First-principles data

Crystal	Symmetry	Functional	Shear modulus [GPa]	Young's modulus [GPa]
rhombohedral Cd₂TeSe	R3m, rhombohedral	DFT (r2SCAN)	15	39